DFT results

amorphous Ga-Zn oxide (Ga:Zn = 5:1), Ga atom (bonded to 4 O; 2.43 Å from the defect) at interstitial H (charge -1; as a hydroxyl; nearest metals Ga at 2.4 Å, Ga at 2.5 Å, Ga at 2.8 Å, Ga at 3.0 Å and Ga at 3.2 Å) by HSE06 on r2SCAN geometries (remark: such values missed their lab check; a learned potential made the glass; metals trap two of the electrons; includes a lasting rearrangement of the glass) → ⁷¹Ga NMR quadrupolar coupling parameter C_Q 18.9 MHz
amorphous Ga2O3, Ga atom (with a share of the trapped electrons; neighbours O at 1.88, 1.94 and 1.94 Å; nearest metal Ga at 2.41 Å; 3.41 Å from the defect) at interstitial H (charge -1; as a hydroxyl; nearest metals Ga at 2.4 Å, Ga at 2.5 Å, Ga at 2.7 Å, Ga at 3.3 Å and Ga at 3.3 Å) by r²SCAN (remark: such values missed their lab check; a learned potential made the glass; metals trap two of the electrons; includes a lasting rearrangement of the glass) → ⁷¹Ga NMR quadrupolar coupling parameter C_Q 26.1 MHz, η (EFG) 0.76
amorphous In-Ga-Zn-O (In:Ga:Zn = 1:4:1), Ga atom (bonded to 4 O; 3.39 Å from the defect) at an O vacancy holding one H (charge -1; as H on metal; the missing O was bonded to 1 In and 2 Ga; nearest metals Ga at 1.8 Å, Ga at 2.0 Å, In at 2.5 Å, Zn at 3.3 Å and Ga at 3.4 Å) by LAK on r2SCAN geometries (remark: such values missed their lab check; a learned potential made the glass; it may ionize in a larger cell; metals trap two of the electrons, and in HSE06 such forms are almost never as stable as charge +1) → ⁷¹Ga NMR quadrupolar coupling parameter C_Q 27.4 MHz
amorphous In-Ga oxide (In:Ga = 1:5), Ga atom (bonded to 4 O at 1.82 to 2.00 Å), defect-free, quenched sample 5 by LAK on r2SCAN geometries (remark: such values missed their lab check; a learned potential made the glass) → ⁷¹Ga NMR quadrupolar coupling parameter C_Q 29.6 MHz